DFT results

## rhombohedral Ga1 In1 O4 Zn1 (R3m), B at an interstitial site, using elemental reference phases for the atomic chemical potentials
r2SCAN with HSE06 band edges results
remark: a lower state may be missing; an unsure finite-size correction; not checked against measurements
midgap formation energy: -3.02 eV
lowest-formation-energy charge state at midgap: 3 e